DFT results

According to r²SCAN, N diffusion along the Σ3(111)[1-10] symmetric tilt GB in fcc Ir (remark: this method missed its lab check) has an energy of the substitutional N above the most stable state of N there of 0.80 eV and an energy of the interstitial N above the most stable state of N there of 0.00 eV.